reduced-density amorphous InGaZnO4 (ρ = 5.24 g cm⁻³), O atom (bonded to 2 In and 1 Ga at 1.85 to 2.17 Å), defect-free, melt-quenched sample 1
functional: r²SCAN with semicore states
remark: such values missed their lab check; a learned potential made the glass
¹⁷O quadrupolar coupling constant C_Q: 3.76 MHz

a-InZnO (In:Zn = 1:5), O atom (bonded to 1 In and 3 Zn; 2.94 Å from the defect) (the higher in coupling of 2 such) at an O vacancy (charge 0; the missing O was bonded to 1 In and 4 Zn; nearest metals Zn at 1.7 Å, Zn at 1.7 Å, In at 2.3 Å, Zn at 2.3 Å and Zn at 2.4 Å)
functional: HSE06 on r²SCAN geometries
remark: such values missed their lab check; a learned potential made the glass; it may ionize in a larger cell
¹⁷O quadrupolar coupling constant C_Q: 1.40 MHz

amorphous InGaZnO_x (In/Ga/Zn molar ratio 2/1/2), O atom (neighbours In at 2.09 Å (which has 6 O), In at 2.09 Å (4 O), In at 2.10 Å (6 O); 2.4 Å from the defect) at interstitial H (charge -1; as H on metal; nearest metals Ga at 1.7 Å, Ga at 1.8 Å, In at 2.7 Å, Zn at 3.0 Å and Ga at 3.3 Å)
functional: r²SCAN
remark: such values missed their lab check; a learned potential made the glass; usually not the lowest form at this charge
¹⁷O quadrupolar coupling constant C_Q: 5.51 MHz
η (EFG): 0.55

amorphous In-Ga oxide (In:Ga = 1:2), O atom (bonded to 1 In and 2 Ga at 1.85 to 2.07 Å) (the lower in coupling of 2 such), defect-free, quenched sample 1
functional: LAK on r²SCAN geometries
remark: such values missed their lab check; a learned potential made the glass
¹⁷O quadrupolar coupling constant C_Q: 4.26 MHz

amorphous InGaZnO_x (In/Ga/Zn molar ratio 5/1/6), O atom (neighbours Zn at 2.01 Å (which has 5 O), In at 2.12 Å (6 O), In at 2.17 Å (6 O), In at 2.23 Å (5 O); 2.52 Å from the defect) at an O vacancy holding two H (charge 0; as two H on metals; the missing O was bonded to 1 In, 1 Ga and 1 Zn; nearest metals Zn at 1.9 Å, Ga at 1.9 Å, In at 2.3 Å, Zn at 3.4 Å and Zn at 3.5 Å)
functional: HSE06 on r²SCAN geometries
remark: such values missed their lab check; a learned potential made the glass
¹⁷O quadrupolar coupling constant C_Q: -1.51 MHz
η (EFG): 0.19

amorphous In-Ga-Zn oxide (In:Ga:Zn = 1:1:2), O atom (bonded to 3 In at 2.07 to 2.13 Å), defect-free, quenched sample 2
functional: HSE06 on r²SCAN geometries
remark: such values missed their lab check; a learned potential made the glass
¹⁷O quadrupolar coupling constant C_Q: 2.92 MHz

a-InGaO (In:Ga = 1:5), O atom (bonded to 1 In and 2 Ga; 2.04 Å from the defect) at interstitial H (charge +1; as a hydroxyl; nearest metals In at 2.4 Å, Ga at 2.5 Å, In at 2.6 Å, Ga at 3.0 Å and Ga at 3.4 Å)
functional: LAK on r²SCAN geometries
remark: such values missed their lab check; a learned potential made the glass
¹⁷O quadrupolar coupling constant C_Q: -4.05 MHz

amorphous Ga2O3, O atom (bonded to 3 Ga; 3.84 Å from the defect) at interstitial H (charge -1; as a hydroxyl; nearest metals Ga at 2.4 Å, Ga at 2.7 Å, Ga at 3.6 Å, Ga at 3.7 Å and Ga at 3.7 Å)
functional: HSE06 on r²SCAN geometries
remark: such values missed their lab check; a learned potential made the glass; metals trap two of the electrons, and in HSE06 such forms are almost never as stable as charge +1
¹⁷O quadrupolar coupling constant C_Q: 5.52 MHz

a-InZnO (In:Zn = 1:1), O atom (bonded to 3 In and 1 Zn; to 2 In and 2 Zn without the defect; 2.68 Å from the defect) at an O vacancy holding one H (charge -1; as H on metal; the missing O was bonded to 2 In and 1 Zn; nearest metals In at 1.6 Å, In at 1.8 Å, Zn at 2.3 Å, In at 3.2 Å and In at 3.3 Å)
functional: LAK on r²SCAN geometries
remark: such values missed their lab check; a learned potential made the glass; the structure isn't a minimum in HSE06; it may ionize in a larger cell; metals trap two of the electrons, and in HSE06 such forms are almost never as stable as charge +1
¹⁷O quadrupolar coupling constant C_Q: 2.33 MHz

amorphous InGaZnO_x (In/Ga/Zn molar ratio 5/1/3), O atom (bonded to 2 In, 1 Ga and 1 Zn at 1.92 to 2.21 Å), defect-free, melt-quenched sample 4
functional: r²SCAN with semicore states
remark: such values missed their lab check; a learned potential made the glass
¹⁷O quadrupolar coupling constant C_Q: 1.55 MHz

amorphous In-Ga-Zn oxide (In:Ga:Zn = 3:1:1), O atom (bonded to 3 In; 3.34 Å from the defect) at an O vacancy holding two H (charge 0; as two H on metals; the missing O was bonded to 2 In and 2 Zn; nearest metals Zn at 1.9 Å, In at 2.2 Å, Zn at 2.5 Å, In at 2.5 Å and Zn at 3.0 Å)
functional: LAK on r²SCAN geometries
remark: such values missed their lab check; a learned potential made the glass
¹⁷O quadrupolar coupling constant C_Q: 5.70 MHz

amorphous InGaZnO_x (In/Ga/Zn molar ratio 2/1/1), O atom (bonded to 1 In, 1 Ga and 1 Zn at 1.83 to 2.11 Å), defect-free, melt-quenched sample 7
functional: r²SCAN with semicore states
remark: such values missed their lab check; a learned potential made the glass
¹⁷O quadrupolar coupling constant C_Q: 2.92 MHz

amorphous InGaZnO_x (In/Ga/Zn molar ratio 2/3/1), O atom (bonded to 1 In and 2 Ga; 3.11 Å from the defect) at interstitial H (charge +1; as a hydroxyl; nearest metals Ga at 2.6 Å, In at 2.6 Å, Ga at 2.7 Å, In at 2.8 Å and In at 3.0 Å)
functional: r²SCAN
remark: such values missed their lab check; a learned potential made the glass
¹⁷O quadrupolar coupling constant C_Q: 5.04 MHz
η (EFG): 0.07

amorphous In-Ga oxide (In:Ga = 3:1), O atom (bonded to 2 In and 2 Ga; to 1 In and 2 Ga without the defect; 2.66 Å from the defect) at an O vacancy holding two H (charge 0; as two H on metals; the missing O was bonded to 1 In and 2 Ga; nearest metals Ga at 1.9 Å, Ga at 2.0 Å, In at 2.3 Å, In at 3.2 Å and Ga at 3.2 Å)
functional: r²SCAN
remark: such values missed their lab check; a learned potential made the glass
¹⁷O quadrupolar coupling constant C_Q: -2.32 MHz
η (EFG): 0.21

amorphous InGaZnO_x (In/Ga/Zn molar ratio 4/2/3), O atom (bonded to 3 In and 1 Zn; 2.87 Å from the defect) at an O vacancy holding two H (charge +2; as one H on metal and a hydroxyl; the missing O was bonded to 2 In and 2 Ga; nearest metals Ga at 1.8 Å, Ga at 2.2 Å, In at 2.4 Å, In at 2.5 Å and Zn at 3.5 Å)
functional: HSE06 on r²SCAN geometries
remark: such values missed their lab check; a learned potential made the glass
¹⁷O quadrupolar coupling constant C_Q: -2.25 MHz

a-GaZnO (Ga:Zn = 1:2), O atom (bonded to 1 Ga and 3 Zn; 2.86 Å from the defect) at interstitial H (charge -1; as H on metal; nearest metals Zn at 1.6 Å, Zn at 1.7 Å, Zn at 2.9 Å, Ga at 3.0 Å and Zn at 3.2 Å)
functional: LAK on r²SCAN geometries
remark: such values missed their lab check; a learned potential made the glass; usually not the lowest form at this charge
¹⁷O quadrupolar coupling constant C_Q: -1.95 MHz